r2SCAN meta-GGA run on LiCdBO₃ (P1̄, no. 2), T = 600 K finished: cubic anharmonic force as a percentage of the harmonic force at classical thermal displacements = 22, 100 × τ_4ph⁻¹/τ_total⁻¹ for heat-carrying modes = 21, percentage contribution of tunneling to thermal conductivity = 15
r2SCAN meta-GGA run on 1:2 ordered perovskite Ba₃CaNb₂O₉ finished: optical dielectric constant = 4.41, ε_ionic = 75.8, index of refraction = 2.10, optical anisotropy Δn = 0.045, reflectance in the transparent region below the gap = 0.126, electronic polarizability volume = 28.1 Å³ per formula unit
r2SCAN meta-GGA run on Zn₃InAlO₆ (R3m, no. 160) (remark: signs depend on the cell's orientation) finished: ionic Pockels tensor component r33^ion = 0.19 pm/V, ionic Pockels tensor component r22^ion = -0.24 pm/V, ionic Pockels tensor component r13^ion = 0.06 pm/V, ionic Pockels tensor component r51^ion = 0.03 pm/V
r2SCAN meta-GGA run on Al₂CO (Pna2₁, no. 33) (remark: without LO-TO splitting) finished: maximum zone-center phonon frequency (no LO-TO splitting) = 859 cm⁻¹